Simulation summary

GGA-PBEsol run on Cs2IBr (Fm-3m), -1.6% biaxial strain in the (001) plane finished: energy relative to the unstrained cell = 2.191 meV/atom, mean in-plane stress, positive in tension = -0.504 GPa
GFN1-xTB (tight binding) run on 4H-Ge, -3% biaxial strain in the (0001) plane finished: energy relative to the unstrained cell = 20.64 meV/atom, mean in-plane stress, positive in tension = -4.671 GPa